Formula; Functional; Remark; E_ad, free-atom reference (negative for exothermic adsorption) [eV]
single Au adatom on single-layer WSe2 with its in-plane lattice constant expanded by 3% in both directions; DFT-PBEsol; the same calculation in r2SCAN+rVV10 missed its lab check on metal adatoms; -1.039
single Zr atom adsorbed on Ti(0001); DFT-PBEsol; "the same calculation in r2SCAN+rVV10 missed its lab check on metal adatoms; the program warned about an electronic state"; -6.108
Au adatom on bare RuO2(110); r²SCAN+rVV10; "this method missed its lab check on metal adatoms; the slab's magnetism may be an artefact"; -1.887
Na adatom on bare TaC(100); rev-vdW-DF2; "the same calculation in r2SCAN+rVV10 missed its lab check on metal adatoms; the program warned about an electronic state"; -1.248
a single Au adatom on Zr(0001); r²SCAN+rVV10; "this method missed its lab check on metal adatoms; the slab's magnetism may be an artefact"; -4.661
single Co adatom on Zr-substituted Al(111) (Zr in 1/4 of the top layer); DFT-PBEsol; "the same calculation in r2SCAN+rVV10 missed its lab check on metal adatoms; the adatom is metastable, as it's lower once it enters or rearranges the surface; functionals disagree on its spin; the added element's arrangement is assumed"; -4.283
single Co adatom on Ni-substituted Cu(111) (Ni in 1/4 of the top layer); r²SCAN+rVV10; "this method missed its lab check on metal adatoms; the added element's arrangement is assumed"; -3.365
single Si atom adsorbed on Mo(100); r²SCAN+rVV10; "not checked against measurements; the slab's magnetism may be an artefact"; -6.967